Calculated properties

DFT (r2SCAN) gives Tb3Ru4Al12 (No. 194) a Fermi-level DOS projected onto Tb 5d orbitals (per eV per Tb atom) of 0.59, a Fermi-level DOS projected onto Ru 4d orbitals (per eV per Ru atom) of 0.54 and a Fermi-level DOS projected onto Al 3p orbitals (per eV per Al atom) of 0.23.
DFT (r2SCAN) gives TmMo6Se8 (No. 148) a ħω_p of 1.26 eV, a √⟨v_F²⟩ of 1.55 ×10⁵ m/s, a bulk resistivity × electron mean free path of 51.3 ×10⁻¹⁶ Ω m², an ωp,min of 0.86 eV, a maximum plasma frequency of 1.80 eV and a ρ0λ along the best axis of 25.3 ×10⁻¹⁶ Ω m².